Calculated properties

1. AuIn2 (C1) with In richness of 0.8: PBE (five facets) relative surface area of {100} faces 5.92 %, average work function Φ_avg 3.97 eV, work-function variation 47 meV, average surface stress τ_avg 0.336 N/m